Computed values

With DFT-r2SCAN, we obtain for Ru3Al2Ge4 (Cmcm) a ΔH_f of -0.33 eV/atom.